First-principles data

- orthorhombic Rh6Sc5Ti [Cmmm]: r²SCAN density of electronic states at εF 0.51 per eV per atom
- tetragonal Rh4Sb3ScSr2 [P-4m2]: r²SCAN density of electronic states at εF 0.47 per eV per atom
- orthorhombic Au3Mg2Zn5 [Cmc21]: r²SCAN density of electronic states at εF 0.23 per eV per atom
- monoclinic PtS2Se4Ta2 [C2/m]: r2SCAN+rVV10 density of electronic states at εF 0.15 per eV per atom